Crystal; Space group; Method; Volume per atom [Å3/atom]
ScGaLa2O6; P4/mmm, No. 123; DFT-LDA; 12.0